compound; case; method; breaking Pt-C bond distance at the TS [Å]; abs(ν_imag) at the TS, rigid slab [cm-1]; net Bader charge of the adsorbate at the transition state [e]; ΔE_ZPE‡ for the forward reaction [eV]
the reaction Pt(acac)* → Pt* + acac* on Si-terminated PtSi(011) (axes b < a < c); acac: acetylacetonate; rev-vdW-DF2; 2.99; 32; -1.87; -0.01